Calculated properties

The etch step (*O)3SiF + MeOH(g) → (*O)2SiF(OCH3) + *OH (MeOH breaking the Si-O back bond) on single-silanol-terminated (101) surface of α-cristobalite SiO2 with a hydroxyl density of 4.9 nm⁻² (1.63 nm² surface cell) was studied in HSE06-D3(BJ)//r²SCAN+rVV10 (remark: not checked against measurements), where its adsorption energy before reaction (negative if bound) equals -0.71 eV, its reaction energy (from the separated reactants to the product) equals 0.47 eV and its reaction energy (from the separated reactants to the product, at the best site found) equals -0.13 eV.
The etch step (*O)2(*SiF)SiF + HF(g) → (*O)(*SiF)SiF2 + *OH (HF breaking the Si-O back bond; O inserted in two of its back bonds) on F/Si(100)-(2×1) with F-Si-Si-F dimers (1.18 nm² surface cell) was studied in r²SCAN+rVV10 (remark: not checked against measurements), where its adsorption energy before reaction (negative if bound) equals -0.37 eV and its reaction energy (from the separated reactants to the product) equals -0.62 eV.